First-principles data

r2SCAN gives BiOF (Pbcm, No. 57) a bulk modulus of 60 GPa.